Calculated properties

| Compound | Symmetry | Method | Result |
|---|---|---|---|
| C12H18BBrN3P | P-1 | r²SCAN+rVV10 | elastic constant C24 2.4 GPa; elastic constant C25 0.6 GPa; elastic constant C26 -1.8 GPa; elastic constant C34 -0.3 GPa; elastic constant C35 0.6 GPa; elastic constant C36 -1.0 GPa |
| FePd6 | C2/m, No. 12 | r²SCAN | elastic constant C46 -1.1 GPa |
| CLa2Mn2Si2 | C2/m, No. 12 | r²SCAN | elastic constant C46 5.7 GPa |
| C2H10N2O12S4Zn3 | C2/c, No. 15 | r²SCAN+rVV10 | elastic constant C44 20.5 GPa; elastic constant C55 14.7 GPa; elastic constant C66 8.2 GPa; elastic constant C15 5.4 GPa; elastic constant C25 3.2 GPa; elastic constant C35 0.1 GPa |
| CuPtS4 | C2/c, No. 15 | r²SCAN+rVV10 | elastic constant C44 2.3 GPa; elastic constant C55 56.1 GPa; elastic constant C66 11.0 GPa; elastic constant C15 9.2 GPa; elastic constant C25 4.0 GPa; elastic constant C35 -3.0 GPa |
| FeB-type NdPt | - | r²SCAN | elastic constant C11 124 GPa; elastic constant C12 87.1 GPa; elastic constant C13 72.6 GPa; elastic constant C22 138 GPa; elastic constant C23 92.6 GPa; elastic constant C33 151 GPa |
| B3H4Na3O8 | Cc, No. 9 | r²SCAN | elastic constant C44 19.7 GPa; elastic constant C55 31.2 GPa; elastic constant C66 21.0 GPa; elastic constant C15 10.7 GPa; elastic constant C25 -5.9 GPa; elastic constant C35 -1.8 GPa |
| LaMg4Ir | Pmma | r²SCAN | elastic constant C44 32.1 GPa; elastic constant C55 32.5 GPa; elastic constant C66 46.8 GPa |
| TiIrPdGa | I-4m2 | r²SCAN | elastic constant C11 275 GPa; elastic constant C12 192 GPa; elastic constant C13 167 GPa; elastic constant C33 325 GPa; elastic constant C44 89.4 GPa; elastic constant C66 156 GPa |
| NbO4Ti | P-1, No. 2 | r²SCAN+U | elastic constant C45 20.8 GPa; elastic constant C46 -0.6 GPa; elastic constant C56 2.4 GPa |
| Sr2PtSbO6 | C2/m | r²SCAN | elastic constant C44 87.9 GPa; elastic constant C55 30.4 GPa; elastic constant C66 24.9 GPa; elastic constant C15 2.3 GPa; elastic constant C25 5.3 GPa; elastic constant C35 36.9 GPa |
| Cs4GeS6Sn | Cm, No. 8 | r²SCAN+rVV10 | elastic constant C46 -0.2 GPa |
| Ta4Ti4W3 | C2/m, No. 12 | r²SCAN | elastic constant C44 78.7 GPa; elastic constant C55 76.7 GPa; elastic constant C66 59.4 GPa; elastic constant C15 -7.3 GPa; elastic constant C25 5.0 GPa; elastic constant C35 -1.8 GPa |
| Au3Ba3Zn2 | Cmcm, No. 63 | r²SCAN | elastic constant C11 55.2 GPa; elastic constant C12 25.5 GPa; elastic constant C13 20.9 GPa; elastic constant C22 45.7 GPa; elastic constant C23 24.5 GPa; elastic constant C33 39.8 GPa |
| Al2Ge2La3 | Immm, No. 71 | r²SCAN | elastic constant C11 150 GPa; elastic constant C12 42.1 GPa; elastic constant C13 26.9 GPa; elastic constant C22 98.6 GPa; elastic constant C23 39.3 GPa; elastic constant C33 137 GPa |
| MgMnSc2O6 | R-3 | r²SCAN+U | elastic constant C11 315 GPa; elastic constant C12 124 GPa; elastic constant C13 59.9 GPa; elastic constant C33 220 GPa; elastic constant C44 79.8 GPa; elastic constant C14 7.0 GPa |